{"formula": "H-passivated Si(111) (initially one H per top-layer Si) with HCl added at a coverage of 1.7 nm⁻²", "case": "recoil ejection of Cl from the surface, outward normal impulse on the chlorine atom, bound to 1 surface silicon atom and recessed 0.26 Å from the highest atom, 1.15 nm² simulation cell at 0 K", "xc": "r2SCAN", "remark": "Bader's method divides the host's own bonds unreliably", "average Bader charge on the bonded Si neighbours prior to recoil [e]": 0.45}